Calculated properties

[r2SCANh] NbInSr2O6 (space group P21/c): formation energy = -2.9 eV/atom
[GGA-PBEsol] Li2Si2O5 (space group P1): formation energy = -2.6 eV/atom; vs lab value: Li2Si2O5 (phase not stated): formation enthalpy = -2560.9 kJ/mol (single crystal, 298.15 K, solution calorimetry)
[GGA-PBE] La2Pt2Sb (space group P4/mbm): formation energy = -1.1 eV/atom
[r2SCAN+rVV10] Bi2YLiCs2 (space group Pmc21): formation energy = -0.7 eV/atom
[r2SCAN0] SiB2O5 (space group C2): formation energy = -2.8 eV/atom
[r²SCAN] SnZrSrBaO6 (space group F-43m): formation energy = -3.0 eV/atom
[GGA-PBE] LuLaO3 (space group Pnma): formation energy = -3.5 eV/atom
[r²SCAN] Ag4Mg2Gd (space group I4/mmm): formation energy = -0.2 eV/atom
[r²SCAN] Pt3Y2Si (space group Pc): formation energy = -1.3 eV/atom
[r²SCAN] Ni3Ca2Ge2Si2 (space group Cmcm): formation energy = -0.6 eV/atom
[r²SCAN] Be6Ni2CoFe (space group P4/mmm): formation energy = -0.3 eV/atom
[r²SCAN] KAg2F7 (space group C2/c): formation energy = -1.6 eV/atom
[r2SCAN+rVV10] Hf6B3Te4 (space group R-3m): formation energy = -0.8 eV/atom
[r2SCAN+rVV10] Si2O3(OH)2·3H2O (space group P1): formation energy = -1.7 eV/atom; vs lab value: H4SiO4 (phase not stated): formation enthalpy = -1481.1 kJ/mol (298 K)
[GGA-PBE] tetragonal W5Si3: formation energy = -0.2 eV/atom; vs lab value: formation enthalpy = -194.6 kJ/mol (298 K)
[r2SCAN+U] Fe2LiO3 (space group Cc): formation energy = -1.8 eV/atom
[HSE] Mo2CaRaO8 (space group P-3m1): formation energy = -2.5 eV/atom
[r²SCAN] Sn2Pd6Si (space group P-62m): formation energy = -0.6 eV/atom
[r2SCAN+rVV10] HfSe2O6 (space group P21/c): formation energy = -1.8 eV/atom
[r²SCAN] PbThB2O6 (space group R-3): formation energy = -2.8 eV/atom
[r²SCAN] PbNi2Sb (space group P-6m2): formation energy = -0.1 eV/atom
[r2SCAN+U] Fe2Lu5O12 (space group C2): formation energy = -3.0 eV/atom
[GGA-PBE] CaRu2Ge2 (space group Fddd): formation energy = -0.5 eV/atom
[r2SCAN+U] MnGeF8 (space group C2/c): formation energy = -2.5 eV/atom
[r2SCAN+rVV10] Sn2ZrS6 (space group P-31m): formation energy = -0.9 eV/atom
[r²SCAN] Fe3Ir4Al (space group Im-3m): formation energy = -0.4 eV/atom
[r2SCAN+U+rVV10] VCoLiO4 (space group Imma): formation energy = -2.1 eV/atom
[r²SCAN] Pd2Cu5O8 (space group Immm): formation energy = -0.6 eV/atom
[r²SCAN] MgBaF4 (space group Cmc21): formation energy = -4.0 eV/atom
[GGA-PBEsol] Cu2NaP (space group C2/m): formation energy = -0.1 eV/atom
[r²SCAN] ThCu2Li2S4 (space group R-3m): formation energy = -1.2 eV/atom
[r2SCANh] MnO2 (space group I41/amd): formation energy = -1.8 eV/atom; vs lab value: MnO2 (pyrolusite, P42/mnm): formation enthalpy = -1.8 eV/atom (298 K)